Calculated properties

[PBEsol] tetragonal CoNi4Fe3 (I4/mmm), on the lattice of CoPt4Fe3 (remark: doubtful): nearest-neighbor distance averaged over all atoms = 2.642 angstrom, average Ni-site bond length (12 nearest neighbors) = 2.659 angstrom
[r2SCAN+D3(BJ)] tetragonal HfTe (P4/nmm), +3.6% biaxial strain in the (001) plane, other dimensions held: nearest-neighbor distance averaged over all atoms = 2.987 angstrom, shortest Hf–X distance (X in the first shell) = 2.987 angstrom, largest Hf–ligand distance in the first coordination shell = 3.223 angstrom
[r2SCAN] tetragonal Rh5GaAs (P4/mmm), on the lattice of Pt5GaAs: nearest-neighbor distance averaged over all atoms = 2.610 angstrom, mean first-shell distance ⟨R⟩ for the Rh site = 2.739 angstrom
[r2SCAN] orthorhombic Mo2TiCrN4 (Imma), on the lattice of Hf2TiCrN4: nearest-neighbor distance averaged over all atoms = 2.158 angstrom, average Mo-site bond length (6 nearest neighbors) = 2.230 angstrom
[r2SCAN] hexagonal Ru9Pt (P-6m2), +5.4% shear strain between [1-100] and [11-20]: nearest-neighbor distance averaged over all atoms = 2.616 angstrom, shortest Pt–X distance (X in the first shell) = 2.652 angstrom, largest Pt–ligand distance in the first coordination shell = 2.787 angstrom
[HSE06] monoclinic CaGe2O5, +5.4% shear strain between [100] and [010]: nearest-neighbor distance averaged over all atoms = 1.835 angstrom, shortest Ca–X distance (X in the first shell) = 2.287 angstrom, largest Ca–ligand distance in the first coordination shell = 2.559 angstrom
[r2SCAN] rhombohedral GeSi4C2 (R3m), +1.5% biaxial strain in the (0001) plane, other dimensions held: nearest-neighbor distance averaged over all atoms = 2.004 angstrom, shortest Ge–X distance (X in the first shell) = 2.079 angstrom, largest Ge–ligand distance in the first coordination shell = 2.445 angstrom
[PBEsol] tetragonal BaCuCrAs2 (I-4m2), spins 120° spiral: nearest-neighbor distance averaged over all atoms = 2.629 angstrom
[HSE06] YCuSTe (P21/c), +0.75% shear strain between [010] and [100]: nearest-neighbor distance averaged over all atoms = 2.491 angstrom, shortest Cu–X distance (X in the first shell) = 2.296 angstrom, largest Cu–ligand distance in the first coordination shell = 2.678 angstrom
[r2SCAN] tetragonal SnO2 (I4/m), on the lattice of PbO2: nearest-neighbor distance averaged over all atoms = 2.123 angstrom, average Sn-site bond length (6 nearest neighbors) = 2.159 angstrom
[r2SCAN+rVV10] SnTe (Pnma), +2.4% biaxial strain in the (100) plane, other dimensions held: nearest-neighbor distance averaged over all atoms = 2.953 angstrom, shortest Te–X distance (X in the first shell) = 2.953 angstrom, largest Te–ligand distance in the first coordination shell = 3.006 angstrom
[r2SCAN] hexagonal MoRuCo (P63/mmc), on the lattice of TaRuCo: nearest-neighbor distance averaged over all atoms = 2.509 angstrom, average Mo-site bond length (11 nearest neighbors) = 2.661 angstrom
[r2SCAN] trigonal In2Al4N3As3 (P3m1), on the lattice of Ga2Al4N3As3: nearest-neighbor distance averaged over all atoms = 2.080 angstrom, mean first-shell distance ⟨R⟩ for the In site = 2.137 angstrom
[r2SCAN+rVV10] hexagonal ZrSSe (P63mc), on the lattice of SnSSe: nearest-neighbor distance averaged over all atoms = 2.610 angstrom, average Zr-site bond length (6 nearest neighbors) = 2.633 angstrom
[r2SCAN] MgZn4Se2Te3 (R3m), +2% uniaxial strain along [11-20], other dimensions held: nearest-neighbor distance averaged over all atoms = 2.567 angstrom, shortest Se–X distance (X in the first shell) = 2.463 angstrom, largest Se–ligand distance in the first coordination shell = 2.579 angstrom
[PBEsol] CeCuHf2N4 (Cmcm), +2.4% biaxial strain in the (001) plane, other dimensions held: nearest-neighbor distance averaged over all atoms = 2.099 angstrom, shortest Hf–X distance (X in the first shell) = 2.109 angstrom, largest Hf–ligand distance in the first coordination shell = 2.348 angstrom
[HSE06] cubic Li4HF3 (Pm-3m), +1.5% uniaxial strain along [111], other dimensions held: nearest-neighbor distance averaged over all atoms = 2.016 angstrom, shortest Li–X distance (X in the first shell) = 2.016 angstrom, largest Li–ligand distance in the first coordination shell = 2.016 angstrom
[r2SCAN] orthorhombic AuCu5 (Pmmn), +1.5% uniaxial strain along [001], other dimensions held: nearest-neighbor distance averaged over all atoms = 2.556 angstrom, shortest Au–X distance (X in the first shell) = 2.633 angstrom, largest Au–ligand distance in the first coordination shell = 2.687 angstrom
[r2SCAN] orthorhombic Cr4Fe2AlGa (Pmmn), -3% biaxial strain in the (010) plane, other dimensions held: nearest-neighbor distance averaged over all atoms = 2.369 angstrom, shortest Ga–X distance (X in the first shell) = 2.389 angstrom, largest Ga–ligand distance in the first coordination shell = 2.771 angstrom
[PBEsol] orthorhombic Mg2FeO4 (Cmmm), spins 120° spiral: nearest-neighbor distance averaged over all atoms = 1.945 angstrom
[rVV10] C16H12O2Se9 (P-1), on the lattice of C16H12O2S9: nearest-neighbor distance averaged over all atoms = 1.343 angstrom, average Se-site bond length (2 nearest neighbors) = 1.935 angstrom
[PBEsol] monoclinic CsPbH (P21/m), on the lattice of CsSnH: nearest-neighbor distance averaged over all atoms = 2.224 angstrom, mean first-shell distance ⟨R⟩ for the Pb site = 1.895 angstrom
[PBEsol] cubic MnRuZnGa (F-43m), spins up-up-down-down: nearest-neighbor distance averaged over all atoms = 2.575 angstrom
[r2SCAN] orthorhombic In2B2N3P (Imm2), on the lattice of In2B2N3As: nearest-neighbor distance averaged over all atoms = 1.738 angstrom, average P-site bond length (2 nearest neighbors) = 1.946 angstrom